[r²SCAN] Ca2NdCd2 (P4/mbm) (remark: 4f moments left out; the magnetic order is undecided): magnetic moment = 0.1 μB/atom
[r2SCAN+rVV10] Pt₅Ge (P3̄m1, trigonal): magnetic moment = 0.0 μB/atom
[r²SCAN] Ta₃W₁₄In₂Se (Amm2, orthorhombic): magnetic moment = 0.0 μB/atom
[GGA-PBEsol] rock-salt cadmium sulphide (Fm3̄m, cubic): magnetic moment = 0.0 μB/atom
[r²SCAN] AuZnAl (F-43m): magnetic moment = 0.0 μB/atom
[r²SCAN] BeZnGe₂As₄ (P4̄2c, tetragonal): magnetic moment = 0.0 μB/atom
[r2SCAN+rVV10] Ta3S (P4/nmm): magnetic moment = 0.0 μB/atom
[r²SCAN] Gd₃GeO₅N (Cmc2₁, orthorhombic): magnetic moment = 0.0 μB/atom
[r²SCAN] Na₂Li₂Sr₂CaSi₂N₆ (P1, triclinic): magnetic moment = 0.0 μB/atom
[r2SCAN+rVV10] In₈As₆Te₃ (P31m, trigonal): magnetic moment = 0.0 μB/atom
[HSE] Zr₂N₂S (P6₃/mmc, hexagonal): magnetic moment = 0.0 μB/atom
[r²SCAN] Zr₂TiAl₃ (R3̄m, rhombohedral): magnetic moment = 0.0 μB/atom